CdBH5 in C2/c, -1.5% biaxial strain in the (001) plane
functional: HSE06
longest distance from Cd to its first shell of neighbours: 1.837 Å